Q: What does optB88-vdW//r2SCAN+rVV10 give for the reaction O-H* + CoCp2 → O-Co(C5H5)* + CpH (CoCp2 = bis(cyclopentadienyl)cobalt) on OH-terminated disordered RuO2 layer on Ru(0001) at 3.8 OH/nm², modelling native ruthenium oxide (1.57 nm² of surface per supercell) (remark: r2SCAN+rVV10 missed its lab check on barriers; crowded by its periodic images; its electronic state is in doubt; one patch of a glass that a learned potential made; the adsorbed molecule is an ion)?
A: The barrier height measured from the adsorbed state is 2.05 eV.

Task: estimate the optB88-vdW//r2SCAN+rVV10 result for the reaction [C6H5O]* + MoCl5 → Cl* + [C6H5O]MoCl4 at a full inhibitor layer of phenol (bound by phenol → C6H5O* + ½ H2; 5.6 per nm²) on pristine (100) surface of TiN (1.78 nm² of surface per supercell) (remark: not checked against measurements; from a constrained structure, not a true saddle; its electronic state is in doubt; the adsorbed precursor is ionized, so this holds only at about one per cell).
Answer: barrier height measured from the adsorbed state 6.40 eV

Task: estimate the ωB97M-V//r2SCAN+rVV10 result for the reaction MoOF3* + H2 → MoHF3(OH)* on amorphous Ta2O5 with 4.7 OH per nm², carrying the product of O-H* + MoOF4 → O-MoOF3* + HF (1.27 nm² cell) (remark: not checked against measurements; one patch of a glass that a learned potential made; the precursor's own reaction is doubtful; the slab has a lower form).
Answer: barrier height measured from the adsorbed state 2.55 eV, transition-state level, with the zero of energy at the separated reactants 2.47 eV and reaction energy with the products still adsorbed, referenced to the separated reactants 1.05 eV

Q: What does ωB97M-V//r2SCAN+rVV10 give for the reaction SiH3(nBu) → SiH2(nBu)* + H* (with one of the surface's OH pulled off it and onto the Si in the product's settled form, so that the unit has no bond to the surface; SiH3(nBu) = butylsilane) on amorphous HfO2 with 6.7 OH per 100 Å² of surface (1.19 nm² of surface per supercell) (remark: r2SCAN+rVV10 missed its lab check on barriers; one patch of a glass that a learned potential made)?
A: The barrier height measured from the adsorbed state is 1.00 eV and the transition-state level, with the zero of energy at the separated reactants is 0.06 eV.

Task: estimate the HSE06-D3(BJ)//r2SCAN+rVV10 result for the reaction Ru(dmbd)(CO)3 → RuC9H10O3* (in which the surface's Si-N bond parts; Ru(dmbd)(CO)3 = tricarbonyl(2,3-dimethylbutadiene)ruthenium) on amorphous Si3N4 with F and NH surface densities of 4.3 and 4.3 nm⁻², respectively (1.16 nm² of surface per supercell) (remark: r2SCAN+rVV10 missed its lab check on barriers; its edge-sharing tetrahedra may be unusually reactive; one patch of a glass that a learned potential made; the slab has a lower form).
Answer: barrier height measured from the adsorbed state 2.17 eV and transition-state level, with the zero of energy at the separated reactants 1.26 eV

Task: estimate the r2SCAN+rVV10 result for the reaction MoO2Br2 → MoO2Br* + Br* on bare W(110) (1.13 nm² cell) (remark: this method missed its lab check on barriers; a higher saddle may lie on the way; a lower, reacted state exists; the saddle may be that of another motion).
Answer: barrier height measured from the adsorbed state 0.07 eV

Task: estimate the rev-vdW-DF2//r2SCAN+rVV10 result for the reaction Cl* + Hf(NEtMe)4 → NEtMe* + HfCl(NEtMe)3 (Hf(NEtMe)4 = tetrakis(ethylmethylamido)hafnium) on Cl-terminated α-cristobalite SiO2(101) (4.9 Cl/nm²) (1.63 nm² of surface per supercell) (remark: r2SCAN+rVV10 missed its lab check on barriers; a lower path may exist).
Answer: barrier height measured from the adsorbed state 0.97 eV and transition-state level, with the zero of energy at the separated reactants 0.33 eV

Task: estimate the optB88-vdW//r2SCAN+rVV10 result for the reaction hexyne → C6H10* (in which its C bonds to the surface's N; hexyne = 3-hexyne) on bare TaN(100) (cubic, distorted) (1.54 nm² of surface per supercell) (remark: r2SCAN+rVV10 missed its lab check on barriers; a structure isn't fully relaxed; its electronic state is in doubt; the ideal slab's distortion is peculiar to this cell).
Answer: barrier height measured from the adsorbed state 1.41 eV and transition-state level, with the zero of energy at the separated reactants -0.83 eV

Task: estimate the optB88-vdW//r2SCAN+rVV10 result for the reaction Ru(dmbd)(CO)3 → Ru(dmbd)(CO)2* + CO (Ru(dmbd)(CO)3 = tricarbonyl(2,3-dimethylbutadiene)ruthenium) on a-Si2N2O surface with 1.7 NH2 nm⁻², 3.4 OH nm⁻² and 3.4 NH nm⁻² (1.18 nm² of surface per supercell) (remark: r2SCAN+rVV10 missed its lab check on barriers; its edge-sharing tetrahedra may be unusually reactive; one patch of a glass that a learned potential made; the slab has a lower form).
Answer: barrier height measured from the adsorbed state 1.65 eV and transition-state level, with the zero of energy at the separated reactants 0.66 eV

Task: estimate the optB88-vdW//r2SCAN+rVV10 result for the reaction Hf(MeCp)2Me2 → C14H19Hf* + H* (by C-H scission; Hf(MeCp)2Me2 = dimethylbis(methylcyclopentadienyl)hafnium) on bare C54-TiSi2(001) slab (1.57 nm² of surface per supercell) (remark: r2SCAN+rVV10 missed its lab check on barriers; includes a rearrangement of the surface; the slab has a lower form).
Answer: barrier height measured from the adsorbed state 0.95 eV

Task: estimate the rev-vdW-DF2//r2SCAN+rVV10 result for the reaction Si-H* + Ru(EtCp)2 → Si-Ru(EtCp)* + EtCpH (Ru(EtCp)2 = bis(ethylcyclopentadienyl)ruthenium) on Si0.5Ge0.5(100)-(2×1) with the dangling bond of each dimer atom saturated by one H (1.22 nm² of surface per supercell) (remark: r2SCAN+rVV10 missed its lab check on barriers; a lower path may exist; one random arrangement of the alloy).
Answer: barrier height measured from the adsorbed state 1.54 eV and transition-state level, with the zero of energy at the separated reactants 0.92 eV

Q: What does r2SCAN+rVV10 give for the reaction Ge-H* + Si2H6 → Ge-SiH3* + SiH4 on H-passivated Ge(100)-2×1 with each dimer atom bonded to one H (1.28 nm² of surface per supercell) (remark: this method missed its lab check on barriers; other bonds change too)?
A: The barrier height measured from the adsorbed state is 2.05 eV and the transition-state level, with the zero of energy at the separated reactants is 1.68 eV.

Task: estimate the r2SCAN+rVV10 result for the reaction Cu(hfac)2 → Cu(hfac)* + hfac* (Cu(hfac)2 = bis(hexafluoroacetylacetonato)copper) at a full inhibitor layer of aniline (bound by aniline → C6H6N* + ½ H2; 5.4 per nm²) on clean copper (111) surface (1.48 nm² of surface per supercell) (remark: not checked against measurements; a lower path may exist; an inhibitor lifts off the surface, over an unknown barrier; crowded by its periodic images; from a constrained structure, not a true saddle; includes a rearrangement of the surface; the inhibitors move aside, over an unknown barrier).
Answer: barrier height measured from the adsorbed state 6.52 eV

Task: estimate the optB88-vdW//r2SCAN+rVV10 result for the reaction Mo(CO)2(NO)* + H2 → Mo(CO)(NO)(H2)* + CO on amorphous WO3 with 4.1 OH per nm² (a model of tungsten's native oxide), carrying the product of O-H* + Mo(MeCp)(CO)2(NO) → O-Mo(CO)2(NO)* + MeCpH (1.46 nm² of surface per supercell) (remark: not checked against measurements; an approximate top, which may be no true saddle; includes a rearrangement of the surface; one patch of a glass that a learned potential made; the precursor's own reaction is doubtful).
Answer: barrier height measured from the adsorbed state 1.46 eV

Q: What does optB88-vdW//r2SCAN+rVV10 give for the reaction Ru(C6H6)(chd·H)* + H2 → Ru(chd·H)(H2)* + C6H6 on amorphous MoO3 with 4.1 OH per nm² (a model of molybdenum's native oxide), carrying the product of O-H* + Ru(C6H6)(chd) → O-Ru(C6H6)(chd·H)* (1.46 nm² cell) (remark: not checked against measurements; a lower path may exist; from a constrained structure, not a true saddle; its electronic state is in doubt; one patch of a glass that a learned potential made; the precursor's own reaction is doubtful)?
A: The barrier height measured from the adsorbed state is 1.31 eV and the transition-state level, with the zero of energy at the separated reactants is 1.16 eV.

Task: estimate the RPBE//r2SCAN+rVV10 result for the reaction Ir(MeCp)(chd) → Ir(chd)* + MeCp* (Ir(MeCp)(chd) = (1,3-cyclohexadiene)(methylcyclopentadienyl)iridium) on bare Ru(0001) (1.01 nm² cell) (remark: r2SCAN+rVV10 missed its lab check on barriers; a higher saddle may lie on the way; crowded by its periodic images; the adsorbed molecule has a nearly broken bond).
Answer: barrier height measured from the adsorbed state -0.49 eV

Q: What does r2SCAN+rVV10 give for the reaction Si-H* + Hf(OiPr)4 → Si-Hf(OiPr)3* + iPrOH (Hf(OiPr)4 = tetraisopropoxohafnium) on H-passivated Si(100)-2×1 with each dimer atom bonded to one H (2.36 nm² of surface per supercell) (remark: this method missed its lab check on barriers)?
A: The barrier height measured from the adsorbed state is 1.10 eV and the transition-state level, with the zero of energy at the separated reactants is 0.35 eV.

Task: estimate the r2SCAN+rVV10 result for the reaction Ru(acac)2(CO)2 → RuC12H14O6* (in which the surface's O-H bond parts; Ru(acac)2(CO)2 = bis(acetylacetonato)dicarbonylruthenium) on wurtzite CoO(0001) with 5.7 bridging OH per nm² (a model of cobalt's native oxide) (1.40 nm² cell) (remark: this method missed its lab check on barriers; a lower, reacted state exists).
Answer: barrier height measured from the adsorbed state 0.96 eV

Task: estimate the HSE06-D3(BJ)//r2SCAN+rVV10 result for the reaction Ru(chd)(CO)2* + H2 → Ru(chd)(CO)(H2)* + CO on amorphous Al2O3 with an OH density of 7.2 nm⁻², functionalized through Ru(chd)(CO)3 → Ru(chd)(CO)2* + CO, chd = cyclohexadiene (1.11 nm² of surface per supercell) (remark: not checked against measurements; one patch of a glass that a learned potential made; the ligand could probably leave far faster unaided; the slab has a lower form).
Answer: barrier height measured from the adsorbed state 1.85 eV and transition-state level, with the zero of energy at the separated reactants 1.73 eV

Q: What does HSE06-D3(BJ)//r2SCAN+rVV10 give for the reaction O-H* + Ru(tmm)(CO)3 → O-Ru(CO)3(tmm·H)* (Ru(tmm)(CO)3 = tricarbonyl(trimethylenemethane)ruthenium) on hydroxylated rutile SnO2(110), with 4.7 terminal OH and 4.7 bridging OH per nm² (1.29 nm² cell) (remark: r2SCAN+rVV10 missed its lab check on barriers; a lower path may exist; other bonds change too; sensitive to the slab's thickness)?
A: The barrier height measured from the adsorbed state is 1.25 eV and the transition-state level, with the zero of energy at the separated reactants is 0.65 eV.

Q: What does rev-vdW-DF2//r2SCAN+rVV10 give for the reaction Mo(NtBu)2(NMe2)2 → C12H29MoN4* + H* (by C-H scission; Mo(NtBu)2(NMe2)2 = bis(tert-butylimido)bis(dimethylamido)molybdenum) on clean cobalt (0001) surface (1.47 nm² of surface per supercell) (remark: r2SCAN+rVV10 missed its lab check on barriers)?
A: The barrier height measured from the adsorbed state is 0.55 eV and the transition-state level, with the zero of energy at the separated reactants is -1.64 eV.

Q: What does optB88-vdW//r2SCAN+rVV10 give for the reaction O-H* + MoF6 → O-MoF5* + HF (with that O pulled off the surface in the product's settled form) on hydroxylated hexagonal La2O3(0001), with 10.0 OH per nm² (1.20 nm² cell) (remark: r2SCAN+rVV10 missed its lab check on barriers; a higher saddle may lie on the way; an unconfirmed saddle; includes a surface proton's move; the slab has a lower form; the surface has many forms, and lower ones may exist)?
A: The barrier height measured from the adsorbed state is 1.69 eV.

Task: estimate the HSE06-D3(BJ)//r2SCAN+rVV10 result for the reaction Ru(PhEt)(Et-chd·H)* + H2 → Ru(Et-chd·H)(H2)* + PhEt (with the co-reactant's H-H bond parted) on amorphous TiO2 (4.1 OH/nm²) after the reaction O-H* + Ru(PhEt)(Et-chd) → O-Ru(PhEt)(Et-chd·H)* (1.46 nm² of surface per supercell) (remark: not checked against measurements; a lower path may exist; an approximate top, which may be no true saddle; one patch of a glass that a learned potential made; the precursor's own reaction is doubtful).
Answer: barrier height measured from the adsorbed state 1.23 eV and transition-state level, with the zero of energy at the separated reactants 1.11 eV

Q: What does r2SCAN+rVV10 give for the reaction Hf(NMe2)4 → C8H23HfN4* + H* (by C-H scission; Hf(NMe2)4 = tetrakis(dimethylamido)hafnium) on clean rhodium (111) surface (0.99 nm² of surface per supercell) (remark: this method missed its lab check on barriers; crowded by its periodic images; r2SCAN+rVV10's magnetism here may be an artefact)?
A: The barrier height measured from the adsorbed state is 0.43 eV and the transition-state level, with the zero of energy at the separated reactants is -3.63 eV.

Task: estimate the HSE06-D3(BJ)//r2SCAN+rVV10 result for the reaction Ru(cymene)(C6H7)* + H2 → Ru(C6H7)(H2)* + cymene (with the co-reactant's H-H bond parted) on Cu2O(100) with 5.6 bridging OH per nm² (a model of copper's native oxide), carrying the product of Ru(cymene)(chd) → C16H21Ru* + H* (by C-H scission, and then H2O leaves to the gas, taking the surface's OH with it) (1.43 nm² of surface per supercell) (remark: not checked against measurements; a lower path may exist; crowded by its periodic images; from a constrained structure, not a true saddle; the precursor's own reaction is doubtful).
Answer: barrier height measured from the adsorbed state 1.63 eV

Task: estimate the HSE06-D3(BJ)//r2SCAN+rVV10 result for the reaction O-H* + Hf(MeCp)2Me(OMe) → O-Hf(MeCp)2Me* + MeOH (Hf(MeCp)2Me(OMe) = methoxo(methyl)bis(methylcyclopentadienyl)hafnium) on OH/4H-SiC(0001) (one OH on every first-layer Si) (0.98 nm² of surface per supercell) (remark: r2SCAN+rVV10 missed its lab check on barriers; on the hexagonally stacked one of this polytype's two terraces).
Answer: barrier height measured from the adsorbed state 1.64 eV and transition-state level, with the zero of energy at the separated reactants 0.77 eV

Q: What does rev-vdW-DF2//r2SCAN+rVV10 give for the reaction Mo(cht)(CO)3 → Mo(cht)(CO)2* + CO (Mo(cht)(CO)3 = tricarbonyl(cycloheptatriene)molybdenum) on hydroxylated (-111) surface of monoclinic ZrO2, with 4.5 bridging OH groups per nm² (1.33 nm² of surface per supercell) (remark: r2SCAN+rVV10 missed its lab check on barriers; a lower, reacted state exists; includes a rearrangement of the surface; the saddle may be that of another motion)?
A: The barrier height measured from the adsorbed state is 1.96 eV.